baddeleyite-type HfO2, substitutional C impurity at the O site (CO), global-minimum configuration found for each charge state by DFT (r2SCAN) (remark: not checked against measurements) => charge-state +3 relaxation volume, Fermi level pinned to the valence band edge -2.0 Å3, Ω_rel for q = +3 with E_F at the conduction-band minimum 0.6 Å3
dried non-crystalline SiO2 with strained, surface-exposed Si and free OH at an areal density of 1.4 nm⁻², C atom (bonded to 3 H and C; one of 3 alike) of intact adsorbed NEt3, coverage = 0.69/nm2 by HSE06 ΔSCF on r²SCAN+rVV10 geometries (remark: its lab check passed, but had no case like this; one small patch, and a learned potential made the glass; the surface is metastable, as it has a lower form) => C 1s binding energy (referenced to the vacuum level of the adsorbate-free surface, calibrated to one measured line) 290.84 eV
β-Si3N4, substitutional P impurity at the Si site (PSi), spin-polarized, total moment 0 μB at charge state +1 and 1 μB at charge state 0 by DD-r²SCAN (remark: one charge is never the lowest (negative U); such values missed their lab check) => E_em for electron capture at q = +1 (vertical, if radiative) 0.48 eV, vertical optical transition energy for electron ionization at q = 0 3.77 eV, vertical photoluminescence energy for hole capture at charge 0 3.18 eV, vertical optical transition energy for hole ionization at q = +1 6.47 eV
bilayer SnSe2 in the antiparallel AbC CbA configuration, stacking notation starts at the bottom, capitals mark anions by r²SCAN+rVV10 (remark: not checked against measurements) => total energy relative to the AbC AcB stacking 87.31 meV per unit cell, interlayer gap Δz between the interfacial atomic planes 3.906 Å
gas-phase reaction Al(C2H5)2(CH3) → Al(C2H5)(CH2)(CH3) + CH3 by RPBE//PBE0-D3(BJ) (remark: not checked against measurements) => molar enthalpy of reaction at 298 K 307.4 kJ mol⁻¹
reaction Ti(N(CH3)2)* → Ti(CH3NCH2)* + H* on N/Ti-terminated TiN(100) by rev-vdW-DF2 (remark: the barrier may be too low, as DFT didn't follow the whole path) => r(C···H) of the scissile bond in the transition structure 1.53 Å, transition-state imaginary-mode wavenumber with immobile slab atoms, sign dropped 1064 1/cm, net adsorbate charge at the transition state from Bader analysis 0.10 e, zero-point energy correction to the forward activation energy -0.14 eV
reaction RhCp(CO)2* → Rh(CO)2* + (Cp)* on Rh(111) precovered with 10.2 O per nm², surface cell area 1.57 nm² by optB88-vdW//rev-vdW-DF2 (remark: the same calculation in rev-vdW-DF2 missed its lab check on clean surfaces' barriers; the barrier may be far too high, as the path may not begin at the reactant's lowest pose; DFT didn't follow the whole path) => transition-state energy relative to the adsorbed reactant 2.72 eV, transition-state energy referenced to the vapour-phase reactant 0.40 eV
Al [Fm-3m], Rh substituting for Al at the (111) coherent twin boundary, vs. its position in the bulk host by RPBE on rescaled r²SCAN geometries (VASP) (remark: not checked against measurements) => site energy at 0.0 Å from the fault center (hexagonal stacking) 0.025 eV, segregation energy in a cubic-stacked layer 2.3 Å from the fault centre 0.138 eV, segregation energy in a cubic-stacked layer 4.6 Å from the fault centre -0.022 eV
otherwise H-passivated Si(001)-2×1 surface, reaction Br* + H* → HBr(g) (recombinative desorption) at the two atoms of one dimer (Si-Br and Si-H), 2.36 nm² surface cell by r²SCAN+rVV10 => R(Br-H) in the transition-state geometry, new bond 1.45 Å, R(Si-H) in the transition-state geometry, bond broken 3.21 Å, R(Si-Br) in the transition-state geometry, bond broken 3.68 Å, lower bound on the imaginary vibrational wavenumber of the transition state 257 1/cm
wurtzite GaN with P on 4.17% of the anion sites, stress-free, Ga48P2N46 cell by hybrid DFT (HSE06) (remark: not checked against measurements) => static k value perpendicular to the c-axis at fixed strain 9.56, static relative permittivity ε_r along c at constant strain 10.72
aqueous cleavage of the Si-H bond of Si(OSiH3)(SiH3)(OH)-H (a cluster model of silicon with oxygen) by OH⁻, microsolvated by 3 extra waters, 1 mol/L etchant, associative route by DLPNO-CCSD(T)/CBS//B3LYP-D4 plus ωB97M-V/SMD solvation (remark: this method missed its lab check) => effective activation Gibbs energy at 25 °C (maximum rise above the lowest preceding minimum, reactants included) 52.5 kJ mol⁻¹, common logarithm of the transition-state theory (TST) rate per bond per second in 1 molar etchant at 25 °C 3.6
single Zr atom on freestanding pristine monolayer 1T-PtSe2 by rev-vdW-DF2 on r²SCAN+rVV10 geometries (remark: the same calculation in r2SCAN+rVV10 missed its lab check) => E_sheet + E_free atom − E_sheet+atom at the most stable site 7.48 eV, saddle-point energy for passing through, measured from the free-atom limit -4.08 eV
amorphous InGaZnO4 cooled from the melt at 270 K/ps, O atom (bonded to 3 In and 1 Ga; 2.86 Å from the defect) at an O vacancy (charge 0; the missing O was bonded to 1 In and 2 Zn; nearest metals Zn at 1.4 Å, In at 1.7 Å, Zn at 1.8 Å, In at 3.2 Å and Zn at 3.5 Å) by LAK on r²SCAN geometries (remark: such values missed their lab check; a learned potential made the glass; the structure isn't a minimum in HSE06) => C_Q (e²qQ/h) of ¹⁷O -1.21 MHz
Al(CH3CH(CH3)O)(C2H5) fragment on the aluminum-terminated Al3Ti(110) surface by optB88-vdW//rev-vdW-DF2 (remark: the same calculation in rev-vdW-DF2 missed its lab check) => formation energy referenced to solid Al and gas-phase CH4, H2O and H2 0.66 eV
an isolated pair of neutral Li and Sc atoms, lowest electronic state found, classical scattering by the repulsive part of the potential, by centre-of-mass energy by scalar-relativistic CCSD(T) (remark: not checked against measurements) => diffusion cross-section Q⁽¹⁾ at E = 100 eV 1.66 Å², diffusion cross-section Q⁽¹⁾ at E = 300 eV 0.760 Å², diffusion cross-section Q⁽¹⁾ at E = 1000 eV 0.292 Å², diffusion cross-section Q⁽¹⁾ at E = 3000 eV 0.0999 Å²
reactant complex of the gas-phase reaction HfCp2Cl2 + Si(OH)(CH3)(OSiH3)2 → Hf(OSi(CH3)(OSiH3)2)Cp2Cl + HCl, singlet; second reactant: a molecular model of a silanol beside a methyl; surface modeled: a low-k organosilicate by ωB97X-D3(BJ) => H–Cl separation for the bond created by the reaction 2.24 Å, MBO of the H–Cl bond that forms in the reaction 0.10